Computed values

Ga7HgP4As4 (space group P1) (close pair) was studied in r2SCAN+SOC (remark: doubtful: it includes the strain energy of another functional's geometry), where its interaction energy of the pair (negative for attraction) equals -0.214 eV.
BaPtAuBiSb(010) surface (space group P21/m, monoclinic) (4.8 Å slab) was studied in r2SCAN+D3(BJ)+SOC, where its work function equals 3.14 eV.
Within r2SCAN+SOC, Sr3Pt7Au2 (space group C2/m, monoclinic) is found to have a density of states within about 0.4 eV of the Fermi level of 0.503 states/eV per atom.
TiCoGe(10-10) surface (space group P63mc, hexagonal) (3.4 Å slab) was studied in DFT (r2SCAN), where its mean distance to the nearest neighbour equals 2.470 Å, its distance between the film's outermost nuclei equals 2.340 Å and its shortest distance between two atoms equals 2.374 Å.
Within DFT-PBEsol, the (100) face of IrO2 (iridium dioxide) (space group P42/mnm, tetragonal) (4.5 Å slab) is found to have a surface energy of 2.11 J/m².
Within DFT-PBEsol, Sb4As2S3 (space group C2/m, monoclinic) is found to have a density of states within about 0.4 eV of the Fermi level of 0.194 states/eV per atom.
HfMoO4 (space group Cmmm, orthorhombic) was studied in PET-OMat-S (machine-learned potential), where its volume equals 12.4 Å³ per atom.
Within BLYP, the (001) surface of RhPt2Pd8 (space group C2/m) (11.8 Å film) is found to have a work function of 4.52 eV.
C substituting for Se in Zr3Se2 (space group I4/mmm) (10% C) was studied in r2SCAN+SOC, where its density of states within about 0.4 eV of the Fermi level equals 0.503 states/eV per atom.
Within vdW-DF3-opt2, Be substituting for Si in B20 NiSi (space group P213) (12.5% Be) is found to have a density of states within about 0.4 eV of the Fermi level of 0.287 states/eV per atom.
Within optB86b-vdW, In3AlAs3Sb (space group Pmm2, orthorhombic) is found to have a calculated gap between filled and empty levels of 0.023 eV.
A neutral chromium interstitial (Cr_i) in AuInCr4S8 (space group F-43m, cubic) (cell size N_atoms = 28) was studied in PBEsol+DMFT, where its largest lasting moment of a d shell in the paramagnet equals 4.270 μB and its largest instantaneous moment of a d shell equals 4.358 μB.
Within hybrid DFT (HSE06), a neutral Li interstitial in Ra2ZnTeO6 (space group Fm-3m) (30-atom cell) is found to have a calculated widest gap near the Fermi level of 1.808 eV and a calculated gap between filled and empty levels of 0.000 eV.
Substitutional bismuth on the silicon site (Bi_Si) (site 2 of 2) in CaSi3 (space group I4/mmm, tetragonal) (sublattice concentration 1/48) was studied in GAM, where its density of states within about 0.4 eV of the Fermi level equals 0.338 states/eV per atom.
Neutral antisite chromium on the iridium sublattice (Cr_Ir) (site 3 of 4) in Cr2Ir9Ni (space group P4/mmm, tetragonal) (48-atom host supercell, chemical potentials taken from the elemental phases) was studied in DFT-PBEsol (remark: doubtful), where its formation energy equals 0.11 eV.
Within optB88-vdW, the (010) surface of InMnF3 (space group Ama2) (13.5 Å film) (remark: not the ground state) is found to have an ionization potential of 4.54 eV.
Within DFT-PBEsol, Ir4CuAl5(110) surface (space group P4/mmm, tetragonal) (8.4 Å slab) is found to have a surface energy of 1.99 J/m².
A neutral Rb vacancy in Rb2TeO4 (space group I4/mmm) (35-atom cell, from the pure elements) was studied in MS-B86bl (remark: doubtful: it includes the strain energy of another functional's geometry), where its formation energy equals 3.74 eV.
Substitutional copper on the palladium site (Cu_Pd) (8-fold site) in MgY2Pd3Al4 (space group P-4m2, tetragonal) (sublattice concentration 1/12) was studied in MS-PBEl (remark: doubtful: it includes the strain energy of another functional's geometry), where its substitution energy equals 1.49 eV.
Within DFT (LDA), β-niobium subcarbide (space group P-31m, trigonal) is found to have a density of states within about 0.4 eV of the Fermi level of 0.504 states/eV per atom.
SnPt3S4Se4 (space group Cm, monoclinic) was studied in rVV10, where its formation energy equals -0.41 eV per atom.
Within TASK, a neutral missing bismuth atom (v_Bi) in BiN9 (space group P-1, triclinic) (cell size N_atoms = 40) is found to have a net spin moment of the cell of 2.998 μB and a largest spin moment on one atom of 0.371 μB.
Within DFT-PBEsol, BaAu3Si(100) surface (space group I4mm, tetragonal) (4.7 Å slab) is found to have a surface energy of 0.79 J/m².
Within TM, neutral antisite silver on the magnesium sublattice (Ag_Mg) (site 2 of 3) in Mg5LaAg4 (space group P4/mmm, tetragonal) (cell size N_atoms = 40) is found to have a density of states within about 0.4 eV of the Fermi level of 0.440 states/eV per atom.